| crystal | symmetry | case | theory | density of electronic states g(E) within roughly 0.2 eV on either side of the Fermi level [states/eV per atom] |
|---|---|---|---|---|
| Pd2AuZn3 intermetallic | P4/mmm | (001)-plane biaxial strain: +1.5%, cell clamped out of plane | revTPSS | 0.320 |
| AuZn5 intermetallic | P-62m | under 5 GPa | r²SCAN+SOC | 0.152 |